Simulation summary

Within GLLB-SC, PH4Br [P4/nmm] is found to have an electron effective mass m* of 0.50 mₑ.